[DD-PBE0 on HSE06 geometries] monoclinic ZrO2 [P21/c], Cl on O's site, charge +2, spin 1/2, on the O site with 3 Zr at a mean 2.09 Å, about C1 symmetry, nucleus: Zr with 6 O at 2.02 to 2.33 Å and 1 Cl at 2.45 Å, 2.33 Å from the atom with the most spin (remark: this charge is never the stable one; the isotropic part is numerically unsure by about 3 MHz; the isotropic part lacks core polarization): a_iso(⁹¹Zr) = 6.16 MHz